When the bcc Mo(110) / Ti-terminated C49 TiSi2(010) junction (listed from the bottom up, matched at 9:5 surface cells, strained by up to 1.5%, close-packed rows parallel) is calculated with PBEsol + Landauer transport (remark: the same calculation in r2SCAN missed its lab check on sharp joins of pure metals; an idealized interface; may not be converged), the specific resistance is 7.28 fΩ m², the mean electron reflection probability for incidence from the lower Mo is 91.6 %, the average reflection probability of electrons arriving from the overlying TiSi2 is 55.9 % and the G/A (Landauer) is 0.1013 ×10¹⁵ S/m².
When benzotriazole adsorbed on amorphous SiO2 with 4.1 F per nm² (coverage 0.69 per nm², intact) is calculated with ωB97M-V//r2SCAN+rVV10 (remark: not checked against measurements; one small patch, and a learned potential made the glass; the surface is metastable, as it has a lower form), the E_slab+ads − E_slab − E_ads,free is -0.89 eV.